DFT results

Q: What does r2SCAN+SOC give for TaWB (P4/mbm)?
A: The electronic DOS in a window of about ±0.4 eV centered on the Fermi energy is 0.344 states/eV per atom.

Q: What does PBEsol+D3(BJ) give for a (11-20) slab of In4P3As (R3m) (4.2 Å film)?
A: The electron affinity (EA) is 3.50 eV.

Q: What does HSE06 give for a (11-20) slab of BaPt2In (P6_3/mmc) (11.6 Å film)?
A: The workfunction is 3.21 eV.

Task: estimate the r2SCAN result for a (110) slab of TaPd2Cu (P4/mmm) (4.0 Å film).
Answer: electronic DOS in a window of about ±0.2 eV centered on the Fermi energy 0.848 states/eV per atom

Task: estimate the PET-MAD-S 1.6 (machine-learned potential) result for La7Bi3N2 (Cmmm).
Answer: minimum optical phonon frequency ω_min at the Γ point (imaginary modes negative) 27.48 1/cm

Q: What does HSE06 give for a (110) slab of Ta2NbRu2Cu (P4mm) (8.5 Å film)?
A: The workfunction is 4.44 eV.

Q: What does PET-OMat-S (machine-learned potential) give for Co4Pt5Cu (Cm)?
A: The E_f is -0.01 eV atom⁻¹.

Task: estimate the r2SCAN+D4+SOC result for the Al_B defect in LaBS3 (C2/m) (1 in 8).
Answer: substitutional energy -1.42 eV

Q: What does r2SCAN give for a neutral Ba vacancy in Ba4Sr5Ir (I4/mmm) (30-atom cell, from the pure elements)?
A: The formation energy is 1.02 eV.

Task: estimate the PBEsol result for Ta4VPd (Amm2).
Answer: average volume per atom 16.3 A^3/atom

Task: estimate the WC result for Au2AsPO8 (P-4).
Answer: orientationally averaged effective hole mass (harmonic average) 3.032 m₀

Task: estimate the r2SCAN result for SnSi3O8 (P3m1).
Answer: calculated electronic band gap 3.91 eV

Task: estimate the LDA result for MnAlSi (P4/nmm).
Answer: magnetic moment 0.49 Bohr magnetons per atom

Q: What does MACE-MPA-0 (machine-learned potential) give for Ag6InAl (R-3) (remark: without LO-TO splitting)?
A: The highest optical phonon frequency at Γ is 212 1/cm.

Task: estimate the PBEsol result for the v_Se^{0} defect (next to 2 Hf and 1 V) in a sheet of HfTiV2Se8 (36-atom cell) (remark: doubtful).
Answer: electronic DOS in a window of about ±0.4 eV centered on the Fermi energy 0.488 states/eV per atom and largest local magnetic moment (spin contribution) 1.119 μ_B

Q: What does r2SCAN give for Zn substituting for Ga in Ga2Ti2O7 (P21/c) (1 in 8)?
A: The substitutional energy is 3.05 eV.

Q: What does PBEsol give for the Li_Zn defect in NaZnP (P6_3/mmc) (1 in 8)?
A: The substitutional energy is 0.40 eV.

Q: What does r2SCAN+D3(BJ) give for Ce2GeCl2 (P-3m1) (remark: doubtful: the cell isn't fully relaxed)?
A: The electronic DOS in a window of about ±0.4 eV centered on the Fermi energy is 1.599 states/eV per atom, the spin polarisation in the vicinity of the Fermi level is 94.38 % and the largest local magnetic moment (spin contribution) is 0.938 μ_B.

Q: What does PBEsol give for the Ru_Al defect in AlN (aluminum nitride) (1 in 36)?
A: The cell spin magnetic moment is 1 μ_B and the largest local magnetic moment (spin contribution) is 0.475 μ_B.

Q: What does HSE06 give for the (100) surface of MoNi2Si2 (P4/mbm) (10.1 Å film)?
A: The workfunction is 5.26 eV.

Task: estimate the r2SCAN result for a (10-10) slab of Mg5In (R32) (6.3 Å film) (remark: doubtful).
Answer: electronic DOS in a window of about ±0.2 eV centered on the Fermi energy 0.465 states/eV per atom

Task: estimate the LDA result for Co2Cu5Al5 (P3m1) (remark: doubtful: it includes the strain energy of another functional's geometry).
Answer: E_f -0.09 eV atom⁻¹

Task: estimate the PBEsol result for InGa2Al2P5 (I-4m2).
Answer: a 3.914 Å, c-axis length 27.73 Å, ρ_calc 3.621 g cm⁻³, mean NN distance 2.383 Å and shortest interatomic contact 2.363 Å

Q: What does PBEsol give for the Au_Rh defect in Zr4RhCu3 (R-3m) (1 in 4)?
A: The substitutional energy is 0.74 eV.

Q: What does PBEsol give for the V_K^{0} defect (8-fold site) in K2P3 (Fddd) (40-atom cell, P-rich)?
A: The formation energy is 0.85 eV.

Task: estimate the r2SCAN result for SrY4Se5 (R-3m).
Answer: electronic DOS in a window of about ±0.4 eV centered on the Fermi energy 0.397 states/eV per atom

Q: What does PBEsol give for MgPb3S4 (C2/m)?
A: The a is 13.44 Å, the b is 4.041 Å, the c-axis length is 7.107 Å, the ρ_calc is 6.785 g cm⁻³, the mean NN distance is 2.737 Å and the average bond length from Mg to its 6 closest atoms is 2.683 Å.

Q: What does HSE06 give for a (10-10) slab of Hf2Mn3Ge (P6_3/mmc) (8.5 Å film) (remark: doubtful: it includes the strain energy of another functional's geometry)?
A: The surface energy per unit area is 1.87 J m⁻².

Q: What does HSE06 give for the S_P defect in Cu3P (copper(I) phosphide) (P6_3cm) (1 in 6)?
A: The electronic DOS in a window of about ±0.4 eV centered on the Fermi energy is 0.125 states/eV per atom.

Q: What does HSE06 give for a (010) slab of Y2Cu2O5 (C2/m) (7.8 Å film) (remark: doubtful: this k-mesh is coarse for a metal)?
A: The E_vac − E_VBM is 4.70 eV.

Q: What does PBEsol give for Zn substituting for Co (site 2 of 3) in La2Co5B4 (Fmmm) (1 in 15)?
A: The electronic DOS in a window of about ±0.4 eV centered on the Fermi energy is 0.507 states/eV per atom.

Task: estimate the PBEsol+DMFT result for Cs2SrMnBr6 (P-3m1).
Answer: calculated electronic band gap 4.40 eV